Computed values

| crystal | symmetry | case | method | result |
|---|---|---|---|---|
| bismuth scandate | R3c, rhombohedral | - | r2SCANh | magnetic moment 0.00 μB/atom |
| FeIn36Te18Se17 | P3m1 | - | r2SCAN+rVV10 | formation energy -0.47 eV/atom |
| Sc5Se5S2 | C2/m, monoclinic | - | DFT (r2SCAN) | magnetic moment 0.00 μB/atom |
| BiInO2 | R-3m, rhombohedral | neutral vacancy on the bismuth sublattice (VBi) | r2SCAN+rVV10 | change of the net moment by a vacancy 0.00 μB |